Calculated properties

Crystal	Symmetry	System	Functional	Remark	Result
La6LuGaO	F-43m	-	r2SCAN	-	near-Fermi-level density of states (DOS, window half-width ≈ 0.2 eV) 1.086 states/eV per atom
Co3NbSi5	I-4m2	-	r²SCAN+rVV10	-	near-Fermi-level density of states (DOS, window half-width ≈ 0.2 eV) 0.302 states/eV per atom
Mo6SnPb	P4/mmm	-	HSE06	-	near-Fermi-level density of states (DOS, window half-width ≈ 0.2 eV) 0.690 states/eV per atom; polycrystalline shear modulus in the Voigt-Reuss-Hill approximation 74.63 GPa; isotropic Young's modulus in the Voigt–Reuss–Hill (VRH) scheme 201.9 GPa; elastic stiffness coefficient c11 400.9 GPa; elastic stiffness coefficient c12 87.17 GPa; elastic stiffness coefficient c13 197.9 GPa
NiIrP	P4/nmm	-	TM	-	near-Fermi-level density of states (DOS, window half-width ≈ 0.2 eV) 0.099 states/eV per atom
alpha′-InAg3	Pm-3m	+2.4% axial strain in the [111] direction	PBEsol	-	near-Fermi-level density of states (DOS, window half-width ≈ 0.2 eV) 0.292 states/eV per atom; average Fermi velocity 12.43 10⁵ m/s; total energy per atom referenced to zero strain 4.027 meV per atom; uniaxial stress σ (positive in tension) 2.814 GPa
CuNi4Nd	Cmmm	at the lattice parameters of NdNi4Si	PBEsol	-	near-Fermi-level density of states (DOS, window half-width ≈ 0.2 eV) 2.154 states/eV per atom; spin polarisation of the electronic states near the Fermi level 73.26 %; max. atomic spin moment ms 2.894 μ_B
ScZr2As	Cmcm	-	r2SCAN	-	near-Fermi-level density of states (DOS, window half-width ≈ 0.2 eV) 0.933 states/eV per atom; polycrystalline shear modulus in the Voigt-Reuss-Hill approximation 53.44 GPa; isotropic Young's modulus in the Voigt–Reuss–Hill (VRH) scheme 136.2 GPa; polycrystalline Poisson's ratio ν (Hill average) 0.275; longitudinal wave speed cL in a polycrystal 5.370 km s⁻¹; isotropic aggregate VS 2.993 km s⁻¹
FeTi2BiO6	I4mm	-	WC	-	near-Fermi-level density of states (DOS, window half-width ≈ 0.2 eV) 0.581 states/eV per atom; spin polarisation of the electronic states near the Fermi level -20.26 %; max. atomic spin moment ms 3.427 μ_B
KReF6	Fm-3m	-	WC	doubtful: the average over energy may be far from the value at the Fermi level itself, and can even change the other way	near-Fermi-level density of states (DOS, window half-width ≈ 0.2 eV) 1.032 states/eV per atom
hexagonal C40 titanium disilicide	-	under 4.5 GPa	r2SCAN	-	near-Fermi-level density of states (DOS, window half-width ≈ 0.2 eV) 0.359 states/eV per atom
Ga4Ta2Sc	I4/mmm	-	r²SCAN+SOC	-	near-Fermi-level density of states (DOS, window half-width ≈ 0.2 eV) 0.349 states/eV per atom
ScPt3Ge	P4mm	-	OFR2	-	near-Fermi-level density of states (DOS, window half-width ≈ 0.2 eV) 0.372 states/eV per atom
AuScCa	P-62m	-	HSE06	-	near-Fermi-level density of states (DOS, window half-width ≈ 0.2 eV) 0.673 states/eV per atom
BiTi2Sc2Sb	I4mm	-	PBEsol	-	near-Fermi-level density of states (DOS, window half-width ≈ 0.2 eV) 1.114 states/eV per atom
Ga6Au3Pd	P3m1	-	r2SCAN	-	near-Fermi-level density of states (DOS, window half-width ≈ 0.2 eV) 0.298 states/eV per atom
NiCaO2	P4/mmm	under 8 GPa	PBEsol+SOC	-	near-Fermi-level density of states (DOS, window half-width ≈ 0.2 eV) 0.589 states/eV per atom; largest absolute orbital contribution to an atom's magnetic moment 0.047 μ_B
Zn4Pt5Ni	P4/mmm	-	LDA	-	near-Fermi-level density of states (DOS, window half-width ≈ 0.2 eV) 0.585 states/eV per atom; spin polarisation of the electronic states near the Fermi level -37.88 %; max. atomic spin moment ms 0.593 μ_B
MnFe3PtNi	Pmm2	at 7.5 GPa	HSE12	-	near-Fermi-level density of states (DOS, window half-width ≈ 0.2 eV) 0.211 states/eV per atom; spin polarisation of the electronic states near the Fermi level -16.29 %; max. atomic spin moment ms 3.727 μ_B
WIrCu4	F-43m	-	LDA	-	near-Fermi-level density of states (DOS, window half-width ≈ 0.2 eV) 0.585 states/eV per atom; polycrystalline shear modulus in the Voigt-Reuss-Hill approximation 121.0 GPa; isotropic Young's modulus in the Voigt–Reuss–Hill (VRH) scheme 318.1 GPa; elastic stiffness coefficient c11 457.1 GPa; elastic stiffness coefficient c12 199.3 GPa; elastic stiffness coefficient c44 116.1 GPa
TiSnSSe3	Cm	+2% biaxial strain in the (100) plane, other dimensions held	r²SCAN-L	-	near-Fermi-level density of states (DOS, window half-width ≈ 0.2 eV) 0.267 states/eV per atom
Ga3Pd2Mg2	C2/m	-	PBEsol	-	near-Fermi-level density of states (DOS, window half-width ≈ 0.2 eV) 0.285 states/eV per atom
Cr7V	I4/mmm	under 6 GPa	PBEsol	-	near-Fermi-level density of states (DOS, window half-width ≈ 0.2 eV) 0.589 states/eV per atom; polycrystalline shear modulus in the Voigt-Reuss-Hill approximation 133.0 GPa; isotropic Young's modulus in the Voigt–Reuss–Hill (VRH) scheme 347.1 GPa; elastic stiffness coefficient c11 464.1 GPa; elastic stiffness coefficient c12 262.6 GPa; elastic stiffness coefficient c13 166.0 GPa
A15 Nb3Si	Pm-3n	+2.4% axial strain in the [001] direction	LDA	-	near-Fermi-level density of states (DOS, window half-width ≈ 0.2 eV) 1.221 states/eV per atom
Ti8Ge	I4/mmm	+2% axial strain in the [110] direction	BLYP	-	near-Fermi-level density of states (DOS, window half-width ≈ 0.2 eV) 1.262 states/eV per atom
Al2CoMn	P4/mmm	-	PBEsol+SOC	-	near-Fermi-level density of states (DOS, window half-width ≈ 0.2 eV) 0.694 states/eV per atom; max. atomic spin moment ms 1.620 μ_B; largest absolute orbital contribution to an atom's magnetic moment 0.021 μ_B
MoMnFeZn	F-43m	-1.5% biaxial strain in the (001) plane	MS2	doubtful	near-Fermi-level density of states (DOS, window half-width ≈ 0.2 eV) 0.574 states/eV per atom; average Fermi velocity 2.294 10⁵ m/s; spin polarisation of the electronic states near the Fermi level -12.10 %; max. atomic spin moment ms 3.090 μ_B; total energy per atom referenced to zero strain 0.742 meV per atom; mean in-plane stress (negative in compression) -0.117 GPa
Nb4Mn	C2/m	-	HSE06	-	near-Fermi-level density of states (DOS, window half-width ≈ 0.2 eV) 0.644 states/eV per atom
Ga2In	I4/mmm	-	MS-B86bl	doubtful: the k-mesh, or the interpolation on it, may be too coarse	near-Fermi-level density of states (DOS, window half-width ≈ 0.2 eV) 0.366 states/eV per atom; average Fermi velocity 12.07 10⁵ m/s
YAgCuSn	F-43m	-	LDA	-	near-Fermi-level density of states (DOS, window half-width ≈ 0.2 eV) 0.286 states/eV per atom
ReRh3As4	Pm	-	HSEsol	-	near-Fermi-level density of states (DOS, window half-width ≈ 0.2 eV) 0.374 states/eV per atom
SnCu2SbBi2	Cm	-	rev-vdW-DF2	-	near-Fermi-level density of states (DOS, window half-width ≈ 0.2 eV) 0.332 states/eV per atom
Sn4Ca2Sr	Immm	-	r2SCAN	-	near-Fermi-level density of states (DOS, window half-width ≈ 0.2 eV) 0.397 states/eV per atom; polycrystalline shear modulus in the Voigt-Reuss-Hill approximation 16.11 GPa; isotropic Young's modulus in the Voigt–Reuss–Hill (VRH) scheme 42.33 GPa; polycrystalline Poisson's ratio ν (Hill average) 0.313; longitudinal wave speed cL in a polycrystal 3.508 km s⁻¹; isotropic aggregate VS 1.829 km s⁻¹